{"formula": "rhombohedral RuRh4", "sg": "R-3m", "xc": "r2SCAN meta-GGA", "theoretical density [g/cm³]": 12.45, "energy relative to competing phases [meV per atom]": 18, "cohesive energy per atom [eV/atom]": 5.60, "electronic DOS g(EF) [per eV per atom]": 1.16}
{"formula": "orthorhombic Sc3CO2", "sg": "Immm", "xc": "DFT (PBEsol)", "electrical resistivity of a square nanowire 8 nm wide at 300 K [μΩ-cm]": 23.0}
{"formula": "monoclinic Y6C2N", "sg": "C2/m", "xc": "r2SCAN meta-GGA", "net magnetization [Bohr magnetons per atom]": 0.10}
{"formula": "Ag2TcCl6", "sg": "R-3", "xc": "HSE06 with spin-orbit coupling where it matters, at 300 K", "remark": "without spin-orbit coupling", "conduction-band DOS effective mass from HSE06 [m0]": 4.89}
{"formula": "trigonal Al2CS", "sg": "P-3m1", "xc": "DD-r2SCANH", "calculated E_gap [eV]": 4.06}
{"formula": "trigonal NaFeAlH6", "sg": "P312", "xc": "HSE06 hybrid DFT", "calculated E_gap [eV]": 3.50}
{"formula": "orthorhombic Cs3AuSn4", "sg": "Pmmn", "xc": "r2SCAN meta-GGA", "aa component of the lattice thermal conductivity tensor at 300 K (BTE with r2SCAN force constants) [W m-1 K-1]": 0.28, "κL along b at 300 K (r2SCAN, phonon BTE) [W m-1 K-1]": 0.24, "lattice thermal conductivity along the c axis at 300 K (BTE, r2SCAN) [W m-1 K-1]": 0.61, "cutoff MFP giving half of the total lattice thermal conductivity at 300 K by the BTE with the r2SCAN meta-GGA [nm]": 13.1, "mean κ_lat at 300 K with no phonon–isotope scattering (r2SCAN phonon BTE) [W m-1 K-1]": 0.38, "Γ_4ph/Γ_total of heat-carrying phonons at 300 K (r2SCAN, BTE) [%]": 16.6}
{"formula": "fluorite-type radium difluoride", "lab value": "density 6.75 g/cm³ (C1)", "xc": "r2SCAN meta-GGA", "theoretical density [g/cm³]": 6.72, "energy relative to competing phases [meV per atom]": -824, "cohesive energy per atom [eV/atom]": 5.15}
{"formula": "kyanite-type Al2GeO5", "xc": "DD-RSH-CAM with spin-orbit coupling", "calculated smallest vertical gap relative to the band gap Eg, both from DD-RSH-CAM [eV]": 0.03}
{"formula": "orthorhombic BiGaO3", "sg": "Pcca", "case": "gap: HSE06", "xc": "Meep, on r2SCAN with the gap of HSE06", "best focus (BF) difference between two pitches on the photomask [nm]": 11.8, "dense L/S contrast of the mask [%]": 99.9}
{"formula": "tetragonal Sr2IrZnGe6", "sg": "P4mm", "xc": "r2SCAN meta-GGA", "mean atomic volume [Å³ per atom]": 20.7}
{"formula": "tetragonal InPaO4", "sg": "I41/amd", "xc": "DD-r2SCANH with spin-orbit coupling", "smallest vertical gap relative to the band gap Eg, both from DD-r2SCANH [eV]": 0.07}
{"formula": "orthorhombic TbNiGa4", "sg": "Cmcm", "xc": "r2SCAN meta-GGA", "B0 [GPa]": 99}
{"formula": "SrCaLaBiO6", "sg": "Pc", "xc": "r2SCAN+rVV10", "theoretical density [g/cm³]": 6.44, "energy relative to competing phases [meV per atom]": -26, "cohesive energy per atom [eV/atom]": 5.51}
{"formula": "tetragonal YAgTe2", "sg": "P-421m", "xc": "ensemble Monte Carlo (on r2SCAN's valleys corrected by HSE06)", "electron v_avg from x = 0 to 50 nm under an applied field of 20 kV/cm [10⁷ cm/s]": 0.15, "electron drift velocity vd at E = 20 kV/cm [10⁷ cm/s]": 0.164}
{"formula": "Na2ZnPtO4", "sg": "P2/m", "xc": "strained cells' stresses (r2SCAN)", "longitudinal (P-wave) modulus fed into AMSET [GPa]": 202}
{"formula": "monoclinic GeSeS", "sg": "P21/c", "xc": "strained cells' stresses (r2SCAN+rVV10)", "longitudinal (P-wave) modulus fed into AMSET [GPa]": 31}
{"formula": "orthorhombic Ca3NbO6", "sg": "Cmc21", "xc": "r2SCAN meta-GGA", "frequency of the lowest-lying optic mode at the zone centre [cm^-1]": 82}
{"formula": "(110)-oriented cubic Sc3SnB surface", "sg": "Pm-3m", "xc": "r2SCAN meta-GGA", "surface energy per unit area [J m-2]": 1.64}
{"formula": "trigonal Y3C2", "sg": "P-3m1", "xc": "r2SCAN+rVV10", "rigidity modulus [GPa]": 30, "Young's modulus [GPa]": 77}
{"formula": "Cl", "sg": "Cmce", "xc": "HSE06 hybrid DFT", "net magnetization [Bohr magnetons per atom]": 0.00}
{"formula": "rhombohedral Na3Ag3W2O6F6", "sg": "R-3", "xc": "HSE06 hybrid DFT", "calculated smallest direct gap [eV]": 4.31, "calculated Eg (with SOC) [eV]": 3.97}
{"formula": "tetragonal CoNiPt2", "sg": "P4/mmm", "xc": "r2SCAN meta-GGA", "formation energy per atom [eV/atom]": -0.13}
{"formula": "(30-1)-oriented monoclinic Fe7Ni3 surface", "sg": "C2/m", "xc": "r2SCAN meta-GGA", "electron work function [eV]": 4.79}